First-principles data

According to ωB97M-V//ωB97X-D3(BJ), the metathesis reaction MoO2Br2 + GeH4 → MoH(O)2Br + GeH3Br in the gas phase (remark: not checked against measurements) has an enthalpy change from reactants to products at 298 K of 52.3 kJ mol⁻¹, a ΔG_r at 1 bar and 100 °C of 42.7 kJ mol⁻¹, a ΔG_r at 1 bar and 200 °C of 39.8 kJ mol⁻¹, a ΔG_r at 1 bar and 300 °C of 36.9 kJ mol⁻¹ and a ΔG_r at 1 bar and 400 °C of 34.0 kJ mol⁻¹.